Calculated properties

* reaction SiH2Cl2* → SiH2Cl* + Cl* on Si-terminated IrSi(011) (axes b < a < c) precovered with 2.5 CH2CHCH2 per nm², A = 1.57 nm²: optB88-vdW//rev-vdW-DF2 (remark: the same calculation in rev-vdW-DF2 missed its lab check on clean surfaces' barriers; DFT didn't follow the whole path) ETS − EIS, with the adsorbed reactant as initial state 0.53 eV, activation energy of the reverse reaction from the separately adsorbed products 2.06 eV, Ea,app (from the gas-phase reactant) 0.04 eV
* amorphous In-Ga oxide (In:Ga = 2:1), O atom (bonded to 1 In and 2 Ga; 3.24 Å from the defect) at an O vacancy (charge +2; the missing O was bonded to 3 In; nearest metals In at 2.3 Å, In at 2.6 Å, Ga at 2.9 Å, In at 3.3 Å and Ga at 3.4 Å): r2SCAN (remark: not checked against measurements; a learned potential made the glass; without the cell's charged background, about 0.2 eV higher per unit of positive charge; with the core hole its sign may differ) initial-state contribution to the O 1s binding energy shift from the average over O atoms in the defect-free film 0.45 eV, initial-state ΔBE(O 1s) vs. the same atom without the defect 0.06 eV